Calculated properties

Within r2SCAN+rVV10, LaIr2B2 (space group Fddd, No. 70) is found to have an electronic DOS in a window of about ±0.2 eV centered on the Fermi energy of 0.405 states/eV per atom.
Within hybrid DFT (HSE06), NiPdIn4 (space group P4/mmm, No. 123) is found to have an electronic DOS in a window of about ±0.2 eV centered on the Fermi energy of 0.353 states/eV per atom.
Mg4GaSn (space group P4/mmm, No. 123) was studied in DFT (r2SCAN), where its electronic DOS in a window of about ±0.2 eV centered on the Fermi energy equals 0.346 states/eV per atom.
Sr2Ru4Si2AsP (space group Amm2) was studied in DFT (r2SCAN), where its electronic DOS in a window of about ±0.2 eV centered on the Fermi energy equals 0.451 states/eV per atom.
CaLaZr2O6 (space group R32, No. 155) was studied in MS-PBEl, where its electronic DOS in a window of about ±0.2 eV centered on the Fermi energy equals 0.431 states/eV per atom.
AgGeSiP3 (space group Cm, No. 8) was studied in DFT (LDA), where its electronic DOS in a window of about ±0.2 eV centered on the Fermi energy equals 0.100 states/eV per atom.
Ag5Al3 (space group Cmmm, No. 65) was studied in LDA (VWN), where its electronic DOS in a window of about ±0.2 eV centered on the Fermi energy equals 0.224 states/eV per atom.
ordered Ba0.75Ca0.25 (space group P-6m2, No. 187) was studied in DFT-PBEsol, where its electronic DOS in a window of about ±0.2 eV centered on the Fermi energy equals 1.484 states/eV per atom, its direction-averaged Drude plasma frequency equals 2.100 eV, its intraband plasma energy for polarisation parallel to the basal plane equals 2.102 eV, its Drude plasma energy ħω_p along the c axis equals 2.096 eV, its ρ × λ (directional average) equals 29.59 10⁻¹⁶ Ω m² and its in-plane ρλ product equals 29.70 10⁻¹⁶ Ω m².
Within DFT (r2SCAN), Mo2TiS3Se3 (space group R3, No. 146) is found to have an electronic DOS in a window of about ±0.2 eV centered on the Fermi energy of 0.442 states/eV per atom.
Within DFT-PBEsol, Ti2VSi3 (space group Amm2) (+1.6% biaxial strain in the (100) plane) is found to have an electronic DOS in a window of about ±0.2 eV centered on the Fermi energy of 0.688 states/eV per atom, an E(ε) − E(0) of 4.155 meV per atom and a ⟨σ_∥⟩ (tension positive) of 2.809 GPa.
Within DFT-PBEsol, ScRhPdCu (space group Pmmm, No. 47) is found to have an electronic DOS in a window of about ±0.2 eV centered on the Fermi energy of 0.551 states/eV per atom, a Fermi velocity averaged over the Fermi surface of 4.116 10⁵ m/s, a G_VRH of 70.48 GPa, a VRH-averaged elastic modulus E of 185.7 GPa, a direction-averaged Drude plasma frequency of 4.526 eV and a ρ × λ (directional average) of 11.83 10⁻¹⁶ Ω m².
Ag2CdVTe4 (space group I-42m) (-1% uniaxial strain along [001]) was studied in DFT (LDA), where its electronic DOS in a window of about ±0.2 eV centered on the Fermi energy equals 0.416 states/eV per atom, its spin polarization near E_F equals 96.80 % and its maximum local spin moment equals 1.152 Bohr magnetons.
Ta2WMoN4 (space group Pmm2, No. 25) was studied in DFT (LDA), where its electronic DOS in a window of about ±0.2 eV centered on the Fermi energy equals 0.384 states/eV per atom.
Within rSCAN, TiRuW2N4 (space group Pmm2) (on the lattice of TiNbW2N4) is found to have an electronic DOS in a window of about ±0.2 eV centered on the Fermi energy of 0.500 states/eV per atom.
SrMgZnGa2 (space group I-4m2) (+0.75% biaxial strain in the (110) plane) was studied in DFT (r2SCAN), where its electronic DOS in a window of about ±0.2 eV centered on the Fermi energy equals 0.405 states/eV per atom, its E(ε) − E(0) equals 0.766 meV per atom and its ⟨σ_∥⟩ (tension positive) equals 0.766 GPa.
Within DFT-PBEsol, Sc2HgIn (space group Fm-3m, No. 225) is found to have an electronic DOS in a window of about ±0.2 eV centered on the Fermi energy of 0.989 states/eV per atom and a Fermi velocity averaged over the Fermi surface of 2.361 10⁵ m/s.